Calculations on MoSi₂ (C11b structure) with Mo replaced by Mg at the (112)[1-10] STGB (4.89 solute atoms per nm²) with r²SCAN yield a shortest Mg-Si distance of 2.76 Å, a Bader charge of the Mg solute of 1.63 e and an expansion normal to the boundary, relative to the clean one of 0.51 Å. Calculations on Mg substitutionals on Ti sites at the (011) TB in C54 TiSi₂ (0.88 solute atoms per nm², with a the shortest axis and c the longest) with r²SCAN yield a shortest Mg-Si distance of 2.74 Å, a shortest Mg-Ti distance of 3.09 Å, a Bader charge of the Mg solute of 1.62 e and an expansion normal to the boundary, relative to the clean one of 0.03 Å.